DFT-r2SCAN run on In2Rh2O7 (space group Fd-3m) finished: reflectance (λ = 450 nm) = 25 %, reflectance (λ = 550 nm) = 22 %, reflectance (λ = 633 nm) = 20 %, reflectance (λ = 650 nm) = 20 %
DFT-r2SCAN run on rhombohedral Ca4In2Ga (space group R-3m) finished: reflectance (λ = 450 nm) = 55 %, reflectance (λ = 550 nm) = 58 %, reflectance (λ = 633 nm) = 64 %, reflectance (λ = 650 nm) = 64 %
DFT-r2SCAN run on tetragonal CeCo4B4 (space group P4_2/nmc) finished: reflectance (λ = 450 nm) = 53 %, reflectance (λ = 550 nm) = 56 %, reflectance (λ = 633 nm) = 57 %, reflectance (λ = 650 nm) = 58 %
DFT-r2SCAN run on cubic OsBe4Si (space group F-43m) finished: reflectance (λ = 450 nm) = 45 %, reflectance (λ = 550 nm) = 42 %, reflectance (λ = 633 nm) = 47 %, reflectance (λ = 650 nm) = 47 %
DFT-r2SCAN run on NbCuGe (space group P4/nmm) finished: reflectance (λ = 450 nm) = 51 %, reflectance (λ = 550 nm) = 48 %, reflectance (λ = 633 nm) = 53 %, reflectance (λ = 650 nm) = 54 %
DFT-r2SCAN run on tetragonal FeNi2CuN (space group P4/mmm) finished: reflectance (λ = 450 nm) = 43 %, reflectance (λ = 550 nm) = 45 %, reflectance (λ = 633 nm) = 50 %, reflectance (λ = 650 nm) = 52 %
r²SCAN+rVV10 run on tetragonal Ba4AuZn (space group P4/mmm) finished: reflectance (λ = 450 nm) = 43 %, reflectance (λ = 550 nm) = 51 %, reflectance (λ = 633 nm) = 55 %, reflectance (λ = 650 nm) = 56 %
DFT-r2SCAN run on tetragonal Cu3In (space group I4/mmm) finished: reflectance (λ = 450 nm) = 55 %, reflectance (λ = 550 nm) = 53 %, reflectance (λ = 633 nm) = 70 %, reflectance (λ = 650 nm) = 75 %
DFT-r2SCAN run on tetragonal Y5Ni2Cu (space group I4/mcm) finished: reflectance (λ = 450 nm) = 51 %, reflectance (λ = 550 nm) = 56 %, reflectance (λ = 633 nm) = 57 %, reflectance (λ = 650 nm) = 58 %
DFT-r2SCAN run on tetragonal Ca2CuSn (space group P4/mmm) finished: reflectance (λ = 450 nm) = 46 %, reflectance (λ = 550 nm) = 57 %, reflectance (λ = 633 nm) = 67 %, reflectance (λ = 650 nm) = 69 %
DFT-r2SCAN run on PtCuAgIn (space group F-43m) finished: reflectance (λ = 450 nm) = 44 %, reflectance (λ = 550 nm) = 62 %, reflectance (λ = 633 nm) = 73 %, reflectance (λ = 650 nm) = 78 %
DFT-r2SCAN run on rhombohedral AgAuSn2 (space group R3m) finished: reflectance (λ = 450 nm) = 69 %, reflectance (λ = 550 nm) = 77 %, reflectance (λ = 633 nm) = 81 %, reflectance (λ = 650 nm) = 81 %